Relaxed structures from a DFT study of Ga on P's site at the B core of the 30° Shockley partial in BP (F-43m)

They can include metastable forms and reference structures, such as a clean host or a free molecule. Learned potentials proposed many of the starting structures, and made any amorphous part.

The defect in the dipole's cell (B288GaP287, charge -1, net moment 1 μB), relaxed in r2SCAN:
576
Lattice="17.1489 -15.7539 0.7958 16.2748 15.7539 -0.6512 0 0 12.8304" pbc="T T T"
P 10.002 7.538 -0.25
B 11.875 8.19 -0.16
B 22.995 8.188 -0.192
P 13.77 4.908 -0.103
P 19.337 4.908 -0.079
B 15.624 5.561 -0.082
B 21.175 5.569 -0.119
P 15.605 7.526 -0.096
P 21.156 7.523 -0.132
B 17.46 8.176 -0.091
P 17.464 10.14 -0.072
P 11.887 10.168 -0.147
B 13.762 10.814 -0.083
B 19.315 10.79 -0.088
P 17.546 2.288 -0.011
B 13.818 2.943 -0.048
B 19.381 2.947 -0.033
P 13.802 12.786 -0.025
P 19.339 12.753 -0.038
B 15.68 13.433 0.005
P 10.334 -0.367 0.145
P 15.793 -0.333 0.087
B 12.126 0.314 0.075
B 17.622 0.323 0.07
B 10.366 -2.344 0.242
B 21.473 -2.285 0.216
P 23.406 -5.57 0.358
B 8.578 -5.027 0.38
B 25.26 -4.893 0.44
P 8.579 -3.116 0.374
P 25.278 -2.909 0.398
P 6.719 -5.63 0.47
B 27.148 -2.37 0.647
B 4.904 -2.349 0.572
P 4.956 -0.354 0.703
B 3.175 0.331 0.784
P 32.954 -0.333 0.923
Ga 27.347 -0.317 1.005
B 31.137 0.342 0.957
P 3.361 2.309 0.956
B 5.262 2.95 1.03
P 5.303 4.92 1.1
B 27.612 3.02 1.23
P 27.622 4.96 1.261
B 7.185 5.55 1.255
B 9.066 8.211 1.321
P 9.144 2.24 1.429
P 25.785 2.374 1.444
P 10.961 4.901 1.422
B 23.937 5.606 1.382
P 23.924 7.546 1.384
B 11.002 2.929 1.488
B 22.148 2.962 1.515
P 16.56 4.906 1.532
P 22.109 4.922 1.472
B 12.824 5.562 1.48
B 18.406 5.56 1.523
P 12.811 7.534 1.46
P 18.385 7.52 1.509
B 14.674 8.184 1.501
B 20.231 8.172 1.482
P 20.23 10.127 1.497
P 14.683 10.154 1.521
B 16.547 10.802 1.541
P 7.673 -0.542 1.597
B 20.408 0.329 1.65
P 14.763 2.286 1.581
P 20.322 2.294 1.571
B 16.607 2.943 1.58
P 16.584 12.768 1.596
B 18.444 13.424 1.592
B 16.82 -12.77 1.745
P 13.026 -0.343 1.712
P 18.577 -0.33 1.676
P 24.09 -0.284 1.701
B 9.383 0.291 1.715
B 14.856 0.323 1.682
P 14.961 -13.428 1.752
P 16.866 -10.806 1.805
B 18.726 -10.155 1.823
P 18.743 -8.187 1.847
B 15.035 -7.528 1.844
P 15.02 -5.569 1.833
B 16.865 -4.913 1.822
P 11.288 -2.98 1.848
P 16.823 -2.951 1.777
B 13.112 -2.306 1.789
B 18.666 -2.294 1.775
B 13.187 -10.138 1.854
P 13.19 -8.185 1.873
B 20.605 -7.538 1.888
P 20.599 -5.566 1.872
B 11.319 -4.938 1.887
B 22.458 -4.907 1.928
P 22.432 -2.933 1.866
B 24.286 -2.245 1.92
P 24.35 -8.213 2.028
B 9.498 -7.563 1.971
P 9.49 -5.622 1.976
B 7.648 -2.438 1.964
P 26.226 -5.551 2.089
B 5.798 -4.983 2.096
P 5.809 -3.038 2.126
B 25.724 0.555 2.139
B 28.11 -4.913 2.244
P 28.118 -2.928 2.272
B 6.028 0.294 2.276
B 30.025 -2.296 2.374
P 2.264 -0.342 2.37
B 0.448 0.332 2.413
P 30.194 -0.311 2.54
P 6.213 2.258 2.626
B 28.457 0.44 2.727
P 28.515 2.368 2.804
B 8.13 2.867 2.94
P 8.132 4.869 2.902
B 26.7 5.619 2.888
B 24.845 3.122 2.998
P 24.841 5.019 2.984
B 10.005 5.548 2.991
P 10.003 7.539 2.958
B 11.875 8.191 3.049
B 23.001 8.181 3.015
P 11.961 2.275 3.14
P 23.062 2.328 3.125
P 13.767 4.907 3.104
P 19.341 4.907 3.127
B 15.623 5.561 3.125
B 21.18 5.568 3.086
P 15.606 7.526 3.109
P 21.159 7.523 3.074
B 17.461 8.177 3.116
P 17.467 10.142 3.133
P 11.885 10.171 3.062
B 13.759 10.815 3.124
B 19.321 10.793 3.118
B 23.08 0.343 3.24
P 17.551 2.288 3.195
B 13.813 2.941 3.161
B 19.387 2.945 3.172
P 13.793 12.787 3.18
P 19.355 12.757 3.165
B 15.673 13.433 3.214
P 17.724 -13.437 3.336
P 15.808 -0.333 3.291
P 21.297 -0.321 3.294
B 12.068 0.313 3.304
B 17.64 0.324 3.273
B 19.598 -12.776 3.362
B 14.076 -12.743 3.389
P 14.105 -10.791 3.44
P 19.649 -10.811 3.427
B 15.952 -10.141 3.421
P 15.962 -8.182 3.443
B 17.813 -7.53 3.447
P 17.8 -5.567 3.436
B 14.089 -4.918 3.437
P 14.05 -2.958 3.394
P 19.612 -2.95 3.404
B 15.884 -2.296 3.369
B 21.456 -2.284 3.426
P 10.233 -0.374 3.375
B 21.523 -10.167 3.488
P 21.544 -8.191 3.508
B 12.266 -7.534 3.489
P 12.253 -5.582 3.48
B 19.652 -4.915 3.456
B 10.351 -2.33 3.454
P 10.427 -8.2 3.551
B 23.415 -7.538 3.598
P 23.42 -5.549 3.566
B 8.553 -4.962 3.592
P 8.54 -3.001 3.589
P 25.304 -2.865 3.603
P 6.717 -5.625 3.678
B 25.293 -4.866 3.65
B 4.937 -2.352 3.776
B 27.229 -2.242 3.895
P 5.077 -0.373 3.883
B 3.248 0.321 3.961
B 25.773 0.554 3.953
P 32.937 -0.335 4.145
P 27.466 -0.268 4.205
B 31.117 0.337 4.188
P 3.375 2.303 4.154
B 5.27 2.942 4.226
P 5.309 4.918 4.302
B 27.611 3.055 4.426
P 25.788 2.413 4.511
P 27.621 4.982 4.47
B 7.189 5.55 4.459
B 9.068 8.214 4.528
P 9.118 2.23 4.646
P 10.956 4.895 4.631
B 23.933 5.615 4.617
P 23.922 7.552 4.61
B 10.99 2.92 4.698
B 22.139 2.966 4.731
P 16.561 4.906 4.738
P 22.105 4.926 4.688
B 12.822 5.557 4.688
B 18.406 5.559 4.729
P 12.811 7.529 4.666
P 18.385 7.519 4.716
B 14.675 8.181 4.707
B 20.23 8.17 4.689
P 20.227 10.124 4.706
P 14.686 10.151 4.725
B 16.55 10.8 4.746
P 24.163 -0.266 4.794
P 14.767 2.286 4.786
P 20.315 2.295 4.788
B 16.609 2.943 4.786
P 16.589 12.766 4.797
B 18.451 13.423 4.792
P 13.043 -0.342 4.901
P 18.562 -0.33 4.904
B 14.866 0.323 4.876
B 20.383 0.33 4.883
P 14.96 -13.431 4.966
B 16.819 -12.77 4.958
P 16.865 -10.805 5.015
B 18.726 -10.152 5.032
P 15.02 -5.568 5.043
B 16.863 -4.913 5.032
P 11.292 -2.98 5.048
P 16.821 -2.951 4.987
B 13.115 -2.305 4.991
B 18.662 -2.294 4.986
B 9.276 0.279 4.984
B 13.189 -10.13 5.062
P 13.192 -8.18 5.082
P 18.744 -8.185 5.056
B 15.035 -7.526 5.052
B 20.607 -7.533 5.096
P 20.603 -5.561 5.079
B 11.321 -4.938 5.089
B 22.466 -4.897 5.135
P 22.44 -2.92 5.069
B 24.304 -2.225 5.115
P 24.353 -8.211 5.234
B 9.497 -7.562 5.168
P 9.491 -5.623 5.164
P 26.228 -5.545 5.3
B 5.793 -4.987 5.308
B 7.623 -2.431 5.261
P 5.796 -3.046 5.352
B 28.108 -4.911 5.452
P 28.138 -2.93 5.514
B 5.915 0.312 5.548
B 30.036 -2.304 5.597
P 2.296 -0.344 5.553
B 0.479 0.331 5.599
P 7.614 -0.538 5.663
P 30.156 -0.319 5.784
P 6.189 2.271 5.847
B 28.309 0.361 5.881
P 28.467 2.341 5.996
P 8.127 4.873 6.112
B 26.702 5.617 6.099
B 8.12 2.876 6.151
B 24.9 2.978 6.199
P 24.869 4.944 6.19
B 10.003 5.548 6.198
P 10.004 7.538 6.164
B 22.994 8.191 6.224
P 11.97 2.276 6.344
P 23.082 2.316 6.328
P 13.771 4.906 6.31
P 19.336 4.908 6.336
B 15.625 5.56 6.332
B 21.173 5.57 6.296
P 15.606 7.525 6.317
P 21.155 7.524 6.283
B 11.876 8.188 6.253
B 17.461 8.176 6.323
P 17.465 10.139 6.342
P 11.891 10.167 6.267
B 13.767 10.808 6.33
B 19.316 10.789 6.326
B 23.216 0.358 6.42
P 17.545 2.288 6.405
B 13.819 2.942 6.366
B 19.379 2.948 6.382
P 13.812 12.775 6.389
P 19.34 12.752 6.376
B 15.688 13.43 6.418
P 17.735 -13.438 6.539
P 15.791 -0.333 6.504
P 21.371 -0.318 6.481
B 12.127 0.313 6.49
B 17.619 0.324 6.487
B 14.052 -12.766 6.597
B 19.607 -12.779 6.564
P 14.093 -10.803 6.648
P 19.653 -10.812 6.632
B 15.946 -10.149 6.629
P 17.802 -5.566 6.643
B 14.085 -4.917 6.646
P 14.045 -2.957 6.603
P 19.617 -2.945 6.61
B 15.879 -2.296 6.579
B 21.468 -2.282 6.631
P 10.335 -0.368 6.561
B 21.526 -10.169 6.693
P 15.959 -8.185 6.651
P 21.545 -8.192 6.714
B 12.263 -7.534 6.698
B 17.812 -7.531 6.655
P 12.247 -5.581 6.689
B 19.656 -4.912 6.663
B 10.366 -2.344 6.658
P 10.42 -8.193 6.762
B 23.415 -7.539 6.805
P 23.418 -5.549 6.774
B 8.577 -5.026 6.795
P 8.579 -3.115 6.789
P 25.292 -2.86 6.82
P 6.718 -5.629 6.886
B 25.289 -4.865 6.86
B 4.905 -2.349 6.986
B 27.211 -2.253 7.131
P 4.96 -0.354 7.115
B 3.181 0.331 7.195
P 32.97 -0.337 7.331
B 31.156 0.334 7.371
P 3.364 2.309 7.37
B 5.264 2.951 7.445
P 27.37 -0.283 7.498
P 5.304 4.921 7.515
B 27.603 3.026 7.652
P 27.619 4.967 7.679
B 7.186 5.55 7.669
B 9.068 8.21 7.734
P 9.144 2.239 7.844
P 25.771 2.397 7.84
P 10.962 4.899 7.836
B 23.934 5.612 7.801
P 23.922 7.551 7.803
B 11.002 2.928 7.903
B 22.144 2.966 7.932
P 16.56 4.906 7.948
P 22.106 4.925 7.89
B 12.825 5.558 7.893
B 18.406 5.56 7.939
P 12.813 7.527 7.872
P 18.385 7.52 7.925
B 14.676 8.181 7.916
B 20.231 8.172 7.898
P 14.687 10.149 7.936
P 20.229 10.127 7.913
P 7.673 -0.542 8.013
P 14.763 2.286 7.997
P 20.319 2.295 7.988
B 16.607 2.943 7.996
B 16.55 10.799 7.955
P 16.589 12.765 8.011
B 18.447 13.423 8.006
P 13.026 -0.343 8.129
P 18.575 -0.33 8.095
P 24.078 -0.276 8.096
B 9.384 0.291 8.13
B 14.855 0.323 8.099
B 20.405 0.331 8.069
P 14.969 -13.435 8.166
B 16.825 -12.772 8.159
P 16.867 -10.808 8.22
B 18.728 -10.155 8.237
P 15.02 -5.57 8.248
B 16.864 -4.913 8.238
P 16.823 -2.951 8.193
B 13.112 -2.305 8.205
B 18.665 -2.294 8.191
B 13.186 -10.138 8.272
P 13.19 -8.185 8.289
P 18.744 -8.187 8.262
B 15.034 -7.529 8.259
B 20.607 -7.536 8.303
P 20.601 -5.564 8.286
B 11.319 -4.937 8.303
B 22.461 -4.903 8.344
P 11.288 -2.979 8.264
P 22.431 -2.929 8.281
B 24.285 -2.235 8.339
P 24.352 -8.212 8.442
B 9.496 -7.559 8.389
P 9.489 -5.619 8.393
B 7.648 -2.437 8.38
B 25.769 0.534 8.406
P 26.232 -5.551 8.506
B 5.798 -4.982 8.512
P 5.809 -3.038 8.542
B 28.116 -4.924 8.656
P 28.154 -2.949 8.721
B 6.028 0.294 8.692
B 30.057 -2.314 8.797
P 2.274 -0.343 8.78
B 0.464 0.33 8.821
P 30.253 -0.334 8.959
B 28.471 0.331 9.024
P 6.213 2.258 9.041
P 28.517 2.327 9.195
P 8.131 4.868 9.317
B 26.701 5.619 9.304
B 8.13 2.866 9.354
B 24.847 3.111 9.41
P 24.843 5.012 9.398
B 10.004 5.546 9.404
P 10.004 7.535 9.371
B 23.001 8.181 9.433
P 23.063 2.33 9.541
P 13.767 4.906 9.52
P 19.341 4.907 9.544
B 15.623 5.56 9.541
B 21.18 5.568 9.504
P 15.606 7.526 9.526
P 21.158 7.523 9.491
B 11.878 8.181 9.458
B 17.461 8.177 9.532
P 11.891 10.153 9.474
B 13.764 10.805 9.54
B 19.321 10.793 9.534
P 11.96 2.276 9.556
P 17.552 2.288 9.612
B 13.813 2.941 9.577
B 19.387 2.946 9.59
P 17.467 10.142 9.55
P 13.803 12.774 9.606
P 19.356 12.757 9.582
B 15.681 13.429 9.63
P 15.809 -0.332 9.708
P 21.311 -0.318 9.707
B 12.067 0.314 9.72
B 17.641 0.325 9.691
B 23.102 0.35 9.652
P 17.729 -13.439 9.75
B 14.077 -12.764 9.8
B 19.6 -12.777 9.776
P 19.65 -10.811 9.842
B 15.95 -10.148 9.835
P 14.05 -2.958 9.81
P 19.613 -2.95 9.819
B 15.884 -2.296 9.785
B 21.459 -2.283 9.842
P 10.232 -0.374 9.79
P 14.102 -10.803 9.854
B 21.523 -10.167 9.902
P 15.96 -8.185 9.858
P 21.544 -8.191 9.922
B 12.266 -7.535 9.905
B 17.812 -7.532 9.862
P 12.253 -5.582 9.895
P 17.8 -5.568 9.851
B 14.089 -4.918 9.853
B 19.652 -4.915 9.871
B 10.351 -2.33 9.87
P 10.426 -8.2 9.967
B 23.415 -7.54 10.012
P 23.42 -5.551 9.981
B 8.552 -4.961 10.009
P 8.539 -3 10.005
P 25.309 -2.873 10.02
P 6.716 -5.624 10.095
B 25.294 -4.873 10.064
B 4.937 -2.351 10.192
B 27.243 -2.264 10.319
P 5.077 -0.373 10.3
B 25.822 0.523 10.293
B 3.247 0.321 10.378
P 27.518 -0.292 10.586
P 32.961 -0.337 10.551
B 31.157 0.328 10.596
P 3.374 2.302 10.57
B 5.269 2.941 10.642
P 5.307 4.915 10.717
B 27.624 3.029 10.831
P 25.805 2.38 10.907
P 27.626 4.966 10.876
B 7.187 5.546 10.874
B 9.065 8.207 10.941
P 10.955 4.895 11.046
B 23.938 5.605 11.034
P 23.925 7.546 11.026
P 9.117 2.23 11.061
B 10.989 2.92 11.113
P 22.107 4.923 11.105
B 12.821 5.557 11.103
B 18.406 5.559 11.145
P 12.81 7.529 11.082
P 18.385 7.519 11.132
B 14.675 8.181 11.125
B 20.23 8.171 11.106
P 14.686 10.15 11.145
P 20.226 10.125 11.122
P 24.201 -0.279 11.196
P 14.766 2.287 11.201
P 20.319 2.294 11.204
B 16.608 2.943 11.202
B 22.145 2.964 11.151
P 16.561 4.906 11.154
B 16.549 10.8 11.163
P 16.59 12.767 11.217
B 18.45 13.423 11.209
P 13.043 -0.342 11.317
P 18.571 -0.33 11.319
B 14.866 0.323 11.292
B 20.397 0.329 11.299
P 14.967 -13.438 11.381
B 16.822 -12.77 11.371
P 16.866 -10.806 11.429
B 18.726 -10.153 11.446
B 16.864 -4.913 11.446
P 16.822 -2.951 11.402
B 13.115 -2.305 11.406
B 18.664 -2.295 11.402
B 9.275 0.279 11.4
B 13.19 -10.136 11.475
P 13.192 -8.184 11.495
P 18.744 -8.186 11.47
B 15.035 -7.528 11.467
B 20.606 -7.536 11.511
P 15.02 -5.569 11.457
P 20.602 -5.563 11.493
B 11.321 -4.939 11.504
B 22.464 -4.903 11.549
P 11.292 -2.98 11.464
P 22.442 -2.925 11.483
B 24.308 -2.242 11.532
P 24.35 -8.216 11.649
B 9.498 -7.564 11.584
P 9.491 -5.624 11.58
P 26.225 -5.556 11.715
B 5.792 -4.987 11.724
B 7.622 -2.43 11.678
P 5.796 -3.045 11.768
B 28.114 -4.934 11.851
P 28.13 -2.97 11.93
B 30.03 -2.306 12.01
P 2.293 -0.344 11.972
B 0.475 0.33 12.018
B 5.913 0.312 11.965
P 7.613 -0.538 12.079
P 30.184 -0.316 12.168
B 28.411 0.381 12.19
P 6.188 2.271 12.263
P 28.488 2.322 12.401
P 8.126 4.873 12.528
B 26.707 5.606 12.509
B 8.12 2.876 12.567
B 24.916 2.946 12.615
P 24.879 4.924 12.603
B 10.002 5.548 12.614
P 23.093 2.307 12.743
B 23.248 0.352 12.836
P 11.97 2.277 12.759
P 21.391 -0.322 12.897
P 17.733 -13.439 12.955
B 14.056 -12.758 13.007
B 19.604 -12.781 12.98
P 19.65 -10.815 13.047
B 15.948 -10.146 13.043
P 14.045 -2.958 13.018
P 19.62 -2.946 13.025
B 15.879 -2.297 12.993
P 14.098 -10.801 13.061
B 21.522 -10.175 13.108
P 15.961 -8.184 13.066
P 21.54 -8.2 13.129
B 12.263 -7.537 13.112
B 17.813 -7.53 13.07
P 12.248 -5.583 13.103
P 17.803 -5.566 13.058
B 14.085 -4.918 13.061
B 19.657 -4.912 13.078
P 10.422 -8.2 13.174
B 23.405 -7.552 13.22
